Simulation summary

| compound | system | theory | remark | weakening of adsorption relative to the clean surface (positive if weaker) [eV] |
|---|---|---|---|---|
| CH₂ adsorbed on the (111) surface of Rh precovered with 2.5 Me-amd per nm² | 1.57 nm² cell, Me-amd: N,N'-dimethylacetamidinate | r²SCAN+rVV10//rev-vdW-DF2 | the same calculation in rev-vdW-DF2 missed its lab check on clean surfaces; the slab's lower magnetic state isn't used; the clean surface's cell may differ in width | 0.08 |
| atomic H adsorbed on Ru(10-15) precovered with 2.4 PhEt per nm² | 1.69 nm² cell, PhEt: ethylbenzene | r²SCAN+rVV10//rev-vdW-DF2 | the same calculation in rev-vdW-DF2 missed its lab check on clean surfaces; the clean surface's cell may differ in width | 0.01 |
| H₂* on Cl-precovered Mo(321), 7.2 Cl nm⁻² | slab cell with a surface area of 1.11 nm² | r²SCAN+rVV10//rev-vdW-DF2 | the same calculation in rev-vdW-DF2 missed its lab check on clean surfaces; it may split as it lands | 0.23 |
| H₂O coadsorbed with EtCp on Ir(111) (EtCp preadsorbed at 1.9 nm⁻²) | slab cell with a surface area of 1.61 nm² | r²SCAN+rVV10//rev-vdW-DF2 | the same calculation in rev-vdW-DF2 missed its lab check on clean surfaces; the clean surface's cell may differ in width; it binds differently on the clean surface | 0.13 |